Computed values

Within PET-OMat-S+D3(BJ) (machine-learned potential), InS3Si (space group No. 12) is found to have a formation energy from the elements of -0.6 eV/atom.
Ba3Al2SnO9 (space group P-3m1) was studied in MACE-MPA-0 (machine-learned potential), where its formation energy from the elements equals -2.5 eV/atom.
Ba3CaSr2 (space group No. 6) was studied in PBEsol, where its formation energy from the elements equals 0.0 eV/atom.
Within LDA, K2MgZrS4 (space group P2/m) (remark: doubtful: it includes the strain energy of another functional's geometry) is found to have a formation energy from the elements of -1.6 eV/atom.
Within r2SCAN, AsCdO5Sb (space group No. 2) is found to have a formation energy from the elements of -1.5 eV/atom.
IrMoRe2Ta4 (space group No. 47) was studied in PBEsol, where its formation energy from the elements equals -0.4 eV/atom.
Within SevenNet-l3i5 (machine-learned potential), AgPd2W (space group No. 123) is found to have a formation energy from the elements of -0.1 eV/atom.
Within r2SCAN, AgInSeTe (space group No. 24) is found to have a formation energy from the elements of -0.4 eV/atom.
Cs2Br2Cl3F (space group P3m1) was studied in PBEsol, where its formation energy from the elements equals -1.3 eV/atom.
Within PET-OMat-S (machine-learned potential), In2NTi6 (space group No. 164) is found to have a formation energy from the elements of -0.6 eV/atom.
Within rev-vdW-DF2, a free-standing 2D crystal of SSiTe (space group No. 14) (1 layer) is found to have a formation energy from the elements of -0.3 eV/atom.
WRh3 (space group P63/mmc) was studied in r2SCAN+SOC (remark: doubtful: it includes the strain energy of another functional's geometry), where its formation energy from the elements equals -0.3 eV/atom.